DFT results

SevenNet-0+D3(BJ) (machine-learned potential) run on AlAgSiO4 in I-4 finished: lowest optical phonon at the zone centre (negative if imaginary) = 64.65 cm⁻¹
optB86b-vdW run on Bi2LaLi2Ag in P-3m1 finished: lowest optical phonon at the zone centre (negative if imaginary) = 38.80 cm⁻¹